{"formula": "MgHgSe2", "sg": "I-42d", "xc": "r²SCAN + SOC", "spin-orbit split-off energy [eV]": 0.29, "SOC-induced valence-band spin splitting [meV]": 0.00, "k-linear spin-splitting coefficient of the valence band [eV Å]": 0.13, "spin splitting ΔCB [meV]": 0.00, "spin-splitting coefficient α for conduction electrons [eV Å]": 0.07}
{"formula": "IrRu₂La₅", "sg": "I4/mcm", "xc": "DFT (r2SCAN)", "N(EF) [per eV per atom]": 0.83}
{"formula": "PdAg8Au3", "sg": "P2/m", "xc": "DFT (r2SCAN)", "mean imaginary part of the interband dielectric function from 800 to 2500 nm": 25}
{"formula": "Zn₄AuPt₅", "sg": "P4/mmm", "xc": "DFT (r2SCAN)", "cell volume per atom [Å³/atom]": 14.6}